First-principles data

amorphous form of InGaZnO4, O atom (bonded to 2 In and 1 Ga; 2.60 Å from the defect) at an O vacancy holding one H (charge +1; as H on metal; the missing O was bonded to 2 Ga and 1 Zn; nearest metals Ga at 1.8 Å, Zn at 2.0 Å, Ga at 2.8 Å, Zn at 3.2 Å and In at 3.3 Å) | LAK on r2SCAN geometries (remark: such values missed their lab check; a learned potential made the glass) | ¹⁷O NMR quadrupolar coupling parameter C_Q 4.98 MHz
amorphous gallium zinc oxide with an atomic Ga:Zn ratio of 1:5, O atom (bonded to 4 Zn; 3.02 Å from the defect) at an O vacancy holding one H (charge -1; as H on metal; the missing O was bonded to 2 Ga and 1 Zn; nearest metals Ga at 1.7 Å, Zn at 1.8 Å, Ga at 2.5 Å, Zn at 3.1 Å and Zn at 3.3 Å) | LAK on r2SCAN geometries (remark: such values missed their lab check; a learned potential made the glass; metals trap two of the electrons, and in HSE06 such forms are almost never as stable as charge +1) | ¹⁷O NMR quadrupolar coupling parameter C_Q 2.17 MHz
amorphous mixed oxide of indium, gallium and zinc in the atomic proportions 2:1:1, O atom (bonded to 4 In; 2.63 Å from the defect) at an O vacancy (charge 0; the missing O was bonded to 3 In; nearest metals In at 1.7 Å, In at 1.9 Å, In at 2.3 Å, In at 3.1 Å and Ga at 3.3 Å) | LAK on r2SCAN geometries (remark: such values missed their lab check; a learned potential made the glass) | ¹⁷O NMR quadrupolar coupling parameter C_Q 2.93 MHz
amorphous mixed oxide of indium, gallium and zinc in the atomic proportions 3:1:2, O atom (bonded to 1 In and 2 Ga at 1.84 to 2.18 Å), melt-quench model no. 3, without defects | LAK on r2SCAN geometries (remark: such values missed their lab check; a learned potential made the glass) | ¹⁷O NMR quadrupolar coupling parameter C_Q 4.69 MHz
amorphous indium zinc oxide with an atomic In:Zn ratio of 1:1, O atom (bonded to 3 In and 1 Zn at 2.12 to 2.35 Å), melt-quench model no. 3, without defects | HSE06 on r2SCAN geometries (remark: such values missed their lab check; a learned potential made the glass) | ¹⁷O NMR quadrupolar coupling parameter C_Q 3.86 MHz